First-principles data

formula & system & method & remark & result \\
\hline
near-interface V_In in a pseudomorphic In$_{0.5}$Ga$_{0.5}$As/InP(001) heterostructure & 2.2 Å into the In0.5Ga0.5As from interface 1, at a site bonded to 4 As & TASK & one site in one model; a metastable level in HSE06; a nearby site is lower; a lower state of another sort isn't counted; the same calculation in HSE06 missed its lab check & thermodynamic charge-state transition energy (-2/-3) from the valence band top of In$_{0.5}$Ga$_{0.5}$As 0.53 eV \\
Al$_2$O$_3$/In$_{0.5}$Ga$_{0.5}$As(110) with Ga_As near the interface & 5.1 Å into the In0.5Ga0.5As from interface 1, the upper (110) face of In0.5Ga0.5As against Al2O3, at a site bonded to 2 Ga + 2 In & r²SCAN & one site in one model; the same calculation in HSE06 missed its lab check & thermodynamic charge-state transition energy (0/-1) from the valence band top of In$_{0.5}$Ga$_{0.5}$As 0.10 eV \\